Computed values

Task: estimate the r²SCAN+rVV10 result for Ga2LiCsTe2Se2 in #119.
Answer: formation energy -0.89 eV per atom